Calculated properties

At the PBEsol ΔSCF on r²SCAN+rVV10 geometries level, an O atom (in ClMoO2; bonded to Mo, and to In of the surface; one of 2 alike) of the adsorbed product of the step MoO2Cl2 → MoO2Cl* + Cl* on bare InP(110) (coverage 0.68 per nm²) (remark: not checked against measurements; the product may have lower forms; less sure, as electrons probably drifted into a level that the hole pulls down) shows a ΔE_B(O 1s) relative to Mo-bonded O in MoO2Cl2 gas of -2.47 eV.